V3Pb (space group P6_3/mmc, no. 194), +1% biaxial strain in the (0001) plane by DFT-LDA → density of states within about 0.2 eV of the Fermi level 1.387 states/eV per atom
Sc2Ru3Cu3C2 (space group P4mm) by DFT (PBE) → density of states within about 0.2 eV of the Fermi level 0.423 states/eV per atom
Ni3CuAl4 (space group R-3m, no. 166), -2% biaxial strain in the (0001) plane by DFT (PBEsol) → density of states within about 0.2 eV of the Fermi level 0.328 states/eV per atom, energy relative to the unstrained cell 11.71 meV/atom, mean in-plane stress, positive in tension -8.028 GPa
InAlAsN (space group Pmm2, no. 25), -1.5% biaxial strain in the (001) plane by PBE+D3 (remark: doubtful: the k-mesh, or the interpolation on it, may be too coarse) → density of states within about 0.2 eV of the Fermi level 0.268 states/eV per atom
Na4PNF2 (space group P3m1), at 6 GPa by DFT (PBE) → density of states within about 0.2 eV of the Fermi level 0.159 states/eV per atom
Y2CO (space group R-3m, no. 166) by DFT (PBEsol) (remark: doubtful) → density of states within about 0.2 eV of the Fermi level 0.127 states/eV per atom
TiPb2S4Se2 (space group P-3m1, no. 164) by r2SCAN+rVV10 → density of states within about 0.2 eV of the Fermi level 0.414 states/eV per atom
InGaSb2 (space group R-3m) by r2SCAN+SOC → density of states within about 0.2 eV of the Fermi level 0.526 states/eV per atom, mean Fermi velocity 8.918 10⁵ m/s
PtCu2 (space group P-3m1), on the lattice of PtNi2 by DFT (PBEsol) → density of states within about 0.2 eV of the Fermi level 0.331 states/eV per atom, mean Fermi velocity 8.702 10⁵ m/s, Drude plasma energy (mean over directions) 7.449 eV, Drude plasma energy (in the basal plane) 7.878 eV, Drude plasma energy (along c) 6.505 eV, resistivity times mean free path, ρλ (mean over directions) 7.905 10⁻¹⁶ Ω m²
δ-TiH2 (space group Fm-3m, no. 225), +2.4% uniaxial strain along [111] by r2SCAN meta-GGA → density of states within about 0.2 eV of the Fermi level 0.457 states/eV per atom, mean Fermi velocity 2.026 10⁵ m/s, energy relative to the unstrained cell -1.570 meV/atom, uniaxial stress, positive in tension -0.813 GPa
Sr2NbWO6 (space group P4/m), at 8 GPa by DFT (PBEsol) → density of states within about 0.2 eV of the Fermi level 0.236 states/eV per atom
NaAuCl2 (space group Amm2, no. 38), at 2 GPa by DFT-LDA → density of states within about 0.2 eV of the Fermi level 0.092 states/eV per atom